DFT results

rSCAN predicts that RuPd (space group P4/mmm) (remark: doubtful: it includes the strain energy of another functional's geometry) has an alloy formation energy referenced to the Fm-3m phases of palladium and ruthenium of 222.9 meV atom⁻¹.